Within PBEsol on HSE06 geometries, S on C's site next to interstitial F in 4H-SiC [P63mc] (4H polytype, charge 0, spin 1/2, on the hexagonal site of C, about Cs symmetry, nucleus: S with 4 Si at 2.16 to 2.25 Å and 1 F at 2.26 Å, part of the defect, 2.16 Å from the atom with the most spin) (remark: probably depends on the cell's size; a mean over unlike nuclei or directions; the isotropic part lacks core polarization) is found to have a ³³S Fermi contact hyperfine coupling of 51.1 MHz and a ³³S anisotropic hf interaction constant b (A_parallel = a_iso + 2b) of 1.69 MHz.

The S_O defect in beta-Ga₂O₃ [C2/m, monoclinic] (charge +3, spin 1/2, on the O site with 3 Ga at a mean 1.91 Å, about C1 symmetry, nucleus: S with 1 O at 1.58 Å and 2 Ga at 2.36 to 2.51 Å, part of the defect and with the most spin) was studied in HSE06 (remark: this charge is never the stable one; the isotropic part lacks core polarization), where its ³³S Fermi contact hyperfine coupling equals 29.6 MHz and its ³³S anisotropic hf interaction constant b (A_parallel = a_iso + 2b) equals 67.4 MHz.

The (Bi_Ge–S_Ge) defect complex in diamond-cubic Ge [Fd-3m, cubic] (at the measured lattice, charge 0, spin 1/2, about Cs symmetry, nucleus: S with 3 Ge at 2.31 to 2.67 Å, part of the defect, 2.67 Å from the atom with the most spin) was studied in DD-PBE0 on HSE06 geometries (remark: this charge is never the stable one; sensitive to the k-mesh; the isotropic part lacks core polarization), where its ³³S Fermi contact hyperfine coupling equals 74.1 MHz and its ³³S anisotropic hf interaction constant b (A_parallel = a_iso + 2b) equals 9.75 MHz.